DFT results

compound  space group  case  functional  remark  result
ordered Sn$_{0.5}$Si$_{0.5}$O$_2$  No. 173  -  r²SCAN+D3(BJ)  doubtful: the cell and its end members may not have kept one structure  mixing energy relative to SiO$_2$ and SnO$_2$ in the P6322 structure 5.716 meV/atom
β-cobalt aluminide  -  strained +3% in shear between [001] and [110]  HSE  -  electronic DOS in a window of about ±0.2 eV centered on the Fermi energy 0.199 states/eV per atom; Fermi-surface average of v$_F$ 3.584 10⁵ m/s; ΔE vs. the undeformed cell 5.331 meV/atom; shearing stress 5.141 GPa
Cs$_2$PdTe$_2$  No. 71  -  GGA-PBEsol  -  conduction-band effective mass 0.62 m_0
OsPdBi  No. 216  -  r²SCAN+SOC  -  electronic DOS in a window of about ±0.2 eV centered on the Fermi energy 0.613 states/eV per atom; Fermi-surface average of v$_F$ 4.980 10⁵ m/s
LaAuSb  No. 156  -  GGA-PBEsol  -  ρ$_{0λ}$ averaged over transport directions 19.57 10⁻¹⁶ Ω m²; product of resistivity and electron mean free path in the ab plane 23.04 10⁻¹⁶ Ω m²; ρ$_0$ × λ (∥ c) 15.05 10⁻¹⁶ Ω m²; VRH Poisson's ratio 0.270; longitudinal wave speed c$_L$ in a polycrystal 3.707 km/s; transverse sound velocity v$_t$ of the polycrystalline aggregate 2.081 km/s
VRu$_2$  No. 71  +0.8% biaxial strain parallel to (100)  WC  -  electronic DOS in a window of about ±0.2 eV centered on the Fermi energy 1.420 states/eV per atom; Fermi-surface average of v$_F$ 3.191 10⁵ m/s
inverse perovskite La$_3$InO  -  +1.5% [110] uniaxial strain  r²SCAN+D4  -  atomic volume 26 Å3/atom
ordered AlP$_{0.25}$As$_{0.75}$  No. 38  at a pressure of 2 GPa  SCAN0  -  calculated band gap 2.8 eV